otherwise clean Si(001)-(2×1), reaction AlCl2* → AlCl* + Cl* (decomposition of an adsorbed fragment; the group's Cl moves to a surface Si atom that is three or more bonds from its site) at neighbouring atoms of two dimers in one row (Si-AlCl2 and Si-Cl), calculated in a cell of 2.36 square nanometers by r2SCAN+rVV10 (remark: the surface rearranged as it relaxed) -> final length of the Cl-Si bond formed in the reaction 2.08 Å
α-cristobalite SiO2(101) with 4.9 × 10¹⁴ F atoms per cm², ligand transfer F* + BF2Cl → Cl* + BF3, which hands Cl to a top Si atom (originally bonded to 3 O and 1 F), simulation cell with a 1.63 nm² cross-section parallel to the surface by r2SCAN+rVV10 -> product-state length of the new Cl-Si bond 2.01 Å